Q: What does hybrid DFT (HSE06) give for an As vacancy near the interface of HfO2 on In-terminated InAs(001) (5.0 Å into the InAs from interface 1, the upper cation-terminated (001) face of InAs against HfO2, at a site bonded to 4 In) (remark: one site in one model; one charge is only metastable; the defect moves or rebonds away from this site; not converged with the cell's size; this method missed its lab check; includes rebonding)?
A: The vertical charge transition level above the InAs VBM (charge -2 → -3) is 1.38 eV, the reorganization energy in the final charge state, q = -2 → -3 is 0.31 eV, the vertical charge transition level above the InAs VBM (charge -3 → -2) is 0.55 eV, the reorganization energy in the final charge state, q = -3 → -2 is 0.53 eV and the mass-weighted structural difference between the equilibrium geometries in charge states -2 and -3 is 20.9 amu^½ Å.